DFT results

| Formula | Theory | Ge-O bond length to the leaving ligand in the reactant [angstrom] | Total Wiberg-Mayer bond index to the leaving ligand | Relaxed force constant of the bond that breaks [N/m] | net charge on the dissociating ligand in the undissociated reactant from Bader analysis [e] | Electronic dissociation energy to frozen fragments [kJ mol⁻¹] |
|---|---|---|---|---|---|---|
| gas-phase reaction GeH2(OH2) → GeH2 + H2O | PBE0-D3(BJ) | 2.242 | 0.33 | 51 | 0.06 | 64 |
| gas-phase reaction GeCl3(OtBu) → GeCl3 + OtBu | PBE0-D3(BJ) | 1.729 | 0.84 | 431 | -0.56 | 359 |
| gas-phase reaction GeMe2(OMe)2 → GeMe2(OMe) + OMe | PBE0-D3(BJ) | 1.780 | 0.76 | 364 | -0.66 | 398 |
| the gas-phase reaction GeH3(OiPr) → GeH3 + OiPr | PBE0-D3(BJ) | 1.775 | 0.80 | 380 | -0.63 | 368 |